formula & space group & system & theory & remark & result \\
\hline
β-N$_{4}$Si$_{3}$ & #176 & interstitial hydrogen atom & DD-RSH-CAM & - & shortest H–N bond length, q = +1 1.08 Å; shortest H–Si bond length, q = -1 1.59 Å \\
a free-standing (111) film of 8 cation layers cut from polar orthorhombic (Pca21) ZrO2 & - & polar axis c, with 1 × (OH⁻ added on the positive face and H⁺ added on the negative face) per 46 Å² cell & one-shot HSE06 on r²SCAN+rVV10 orbitals and geometries & this method missed its lab check; sensitive to the arrangement of H; the k-mesh can miss a band edge & bulk-referenced ionization potential of the positively polarized surface 7.67 eV; ionisation energy from the bulk band edge (polarisation's negative face) 7.13 eV \\
MgCl$_{2}$(10$\bar{1}$4) & - & reaction Mg(THF)2* + 2 Cl* → Mg vacancy + MgCl2(THF)2(g) at a top Mg atom (originally bonded to 5 Cl), 1.56 nm² supercell & HSE06-D3(BJ)//r²SCAN+rVV10 & not checked against measurements; a state may be metastable & desorption energy of the etching product 2.56 eV \\
SiO$_{2}$ in non-crystalline form & - & one N2 molecule, at one supercell's bottleneck, ringed by 9 Si and 9 O atoms and centred 2.58 Å from the nearest atom of the empty host, with a closest N–O contact of 2.75 Å & transition-state theory on r²SCAN+rVV10 & not checked against measurements; a learned potential made the glass; uncertain by an order of magnitude or more & base-10 logarithm of the gas permeability of that cell in mol/(m·s·Pa) at 25 °C in the dilute limit -15.7; base-10 logarithm of the gas permeability of that cell in mol/(m·s·Pa) at 200 °C in the dilute limit -15.2; base-10 logarithm of the gas permeability of that cell in mol/(m·s·Pa) at 400 °C in the dilute limit -14.9; base-10 logarithm of the gas permeability of that cell in mol/(m·s·Pa) at 900 °C in the dilute limit -14.4 \\
free-standing monolayer SnSe (puckered) & - & - & HSE06 & - & calculated energy gap 1.60 eV \\
monoclinic (P21/c) ZrO2 with Al on 6.25% of the cation sites and compensating vacancies on 1.56% of the O sites & - & clamped to the polar phase's (001) plane at -3% biaxial strain, in its own lowest orientation, one quasi-random Zr30Al2O63 cell & PBEsol & not checked against measurements & total energy relative to the ferroelectric orthorhombic (Pca2_1) film -35.6 meV per formula unit \\
bixbyite In$_{2}$O$_{3}$ & #206 & aluminum substitutional on indium, at the 8a Wyckoff position with 6 O nearest neighbours, average distance 2.18 Å & r²SCAN & - & unpaired electron number in the q = +2 state 0.0; unpaired electron number in the q = +1 state 1; unpaired electron number in the q = 0 state 0.0 \\
aqueous-phase displacement of H$_{2}$O from the [GaCl(H$_{2}$O)$_{5}$]²⁺ ion by Cl⁻ to form [GaCl$_{2}$(H$_{2}$O)$_{4}$]⁺ & - & - & ωB97M-V/SMD//B3LYP-D4 with no outer waters & this method missed its lab check; the method's mean absolute error on like measurements is 8.1 log units & log10 of the stability constant at 25 °C 11.2; Δ$_{r}$G° at 25 °C -64.1 kJ mol⁻¹ \\